First-principles data

* monoclinic Au-Cu compound Au$_{4}$Cu (No. 12): r2SCAN+SOC DOS near E$_{F}$ (about ±0.4 eV) 0.281 states/eV per atom
* tetragonal Ca-Cu-Zn-Al compound Ca$_{2}$Cu$_{4}$Zn$_{3}$Al (No. 115): HSE06 DOS near E$_{F}$ (about ±0.4 eV) 0.352 states/eV per atom
* A15 wolfram, Ti substitutional (14-fold site), 3.12% Ti: HSE03 DOS near E$_{F}$ (about ±0.4 eV) 0.360 states/eV per atom
* hexagonal barium palladium silicide (BaPd$_{6}$Si$_{4}$) (No. 187), neutral Si monovacancy (9-fold site), 33-atom cell: HSE06 DOS near E$_{F}$ (about ±0.4 eV) 0.300 states/eV per atom
* tetragonal Ag-Cu compound Ag$_{2}$Cu$_{3}$ (No. 84), Mn-for-Cu substitution (next to 6 Ag and 6 Cu), 1 in 18: LDA DOS near E$_{F}$ (about ±0.4 eV) 0.307 states/eV per atom, near-E$_{F}$ spin polarization -10.41 %, cell spin magnetic moment 3.946 Bohr magnetons, largest atomic spin magnetic moment 3.834 Bohr magnetons
* rhombohedral Nb-Fe-Co compound Nb$_{2}$Fe$_{3}$Co (No. 166), Ni-for-Fe substitution, 1 in 12: PBEsol DOS near E$_{F}$ (about ±0.4 eV) 1.314 states/eV per atom, near-E$_{F}$ spin polarization -1.23 %, largest atomic spin magnetic moment 1.171 Bohr magnetons
* rhombohedral titanium tantalum carbide (Ti$_{7}$TaC$_{4}$) (No. 160): HSEsol DOS near E$_{F}$ (about ±0.4 eV) 0.396 states/eV per atom
* tetragonal hafnium nickel silicide (Hf$_{2}$NiSi$_{2}$) (No. 127): PBEsol DOS near E$_{F}$ (about ±0.4 eV) 0.393 states/eV per atom